Calculated properties

Within DFT (LDA), ZnCaGeSe4 (I-4, No. 82) is found to have a reciprocal of the direction-averaged inverse hole effective mass of 1.094 mₑ.

Within DFT (PBEsol), cubic antiperovskite Ca3NBi is found to have an a-axis lattice constant of 4.843 angstrom, a ρ_calc of 5.017 g/cm3, a ⟨d_NN⟩ of 2.622 angstrom, a shortest center-to-vertex distance in the N coordination polyhedron of 2.422 angstrom and a longest N–neighbour distance in the first coordination sphere of 2.422 angstrom. In experiments on it, a = 4.888 Å (cubic Pm3m anti-perovskite, 305 K).

Within optB86b-vdW, Hf3Pd2Zn (P4mm) (remark: doubtful: it includes the strain energy of another functional's geometry) is found to have an enthalpy of formation of -0.51 eV/atom.

Al3AgRu4Ti2 (P4mm, No. 99) was studied in DFT (LDA), where its theoretical bandgap energy equals 0.00 eV.

Nb4MoAl (P4/mmm) was studied in DFT (r2SCAN), where its ρ_0λ along c equals 22.47 10⁻¹⁶ Ω m².

Ga7Zr (Fm-3m, No. 225) was studied in DFT (r2SCAN) (remark: doubtful), where its electronic density of states near the Fermi level (within about 0.2 eV) equals 0.475 states/eV per atom.

PtS2Cl2 (C2/m, No. 12) was studied in HSE06+D3, where its cell volume per atom equals 21.1 Å3/atom.

ZrCdCs2O4 (I-4, No. 82) was studied in hybrid DFT (HSE06), where its theoretical E_g (direct) equals 4.615 eV.